First-principles data

A (2 0 -1)-oriented surface of K2SmP2S7 in #5 (terminated by S over SmS3, from the bulk band edges) was studied in HSE06 (remark: 4f levels left out), where its IP equals 6.1 eV. Within r2SCAN+rVV10, the (100) surface of LuPS4 in P21/c (ending in S over S and S, from the bulk band edges) is found to have an IP of 6.7 eV. Within r2SCAN+U, a (3 1 1)-oriented surface of strontium manganese zirconium oxide Sr2MnZrO6 in #225 (terminated by SrO (out of SrO3) over Mn, from the bulk band edges) is found to have an IP of 4.4 eV. A (1 1 0)-oriented surface of cadmium antimonide CdSb2 in #33 (terminated by Cd over CdSb2, from the bulk band edges) was studied in HSE06, where its IP equals 4.5 eV.